DFT results

DD-PBE0 run on Pb4Ga4GeS12 (P-421c), +3.6% biaxial strain in the (001) plane, other dimensions held finished: theoretical energy band gap = 3.45 eV; vs expt.: unstrained Pb4Ga4GeS12 (tetragonal, P-421c): band gap 2.35 eV (approximate)
rVV10 run on C₆H₇FO₃ (P1) finished: theoretical energy band gap = 4.73 eV
GGA-PBEsol run on YBa₂Ag₃O₆ (P4/mmm), external pressure of 8 GPa finished: theoretical energy band gap = 0.00 eV
HSE run on CsAlSe2 (Immm), at 8 GPa finished: theoretical energy band gap = 3.18 eV
PBEsol+DMFT run on MnB2 (R-3m) finished: theoretical energy band gap = 0.00 eV; vs expt.: MnB2 (P6/mmm): band gap 0 eV (a metal, no gap)
WC run on Ir₂Al₃ (I4/mmm) finished: theoretical energy band gap = 0.00 eV
HSE run on VRuGa (P6₃/mmc), using the VNiGa cell parameters finished: theoretical energy band gap = 0.00 eV
GGA-PBEsol run on CaPt2Au4 (I4/mmm), +2.4% uniaxial strain along [110] finished: theoretical energy band gap = 0.00 eV
DFT-LDA run on ZrTiVN₃ (P3m1), ε_biax = -3% in the (112̄0) plane finished: theoretical energy band gap = 0.00 eV
DFT-LDA run on Cs₂InCrBr₆ (Fm3̄m) (remark: not the ground state) finished: theoretical energy band gap = 0.54 eV
LAK run on Ag₅Li₃ (P4/mmm) finished: theoretical energy band gap = 0.00 eV
GGA-PBEsol run on EuMnAlIn₂ (P4/mmm) finished: theoretical energy band gap = 0.00 eV
r²SCANh run on SnPbGe₄Si₁₀ (Amm2), ε_biax = +0.75% in the (010) plane finished: theoretical energy band gap = 0.98 eV
HSE run on Ti₃Te₄ (C2/m), external pressure of 3 GPa finished: theoretical energy band gap = 0.00 eV
HSE run on BaNiPdP₄ (I4̄m2) finished: theoretical energy band gap = 0.00 eV
HSE run on Cu₃Ag₃Sn₂Sb₂ (Pm) finished: theoretical energy band gap = 0.00 eV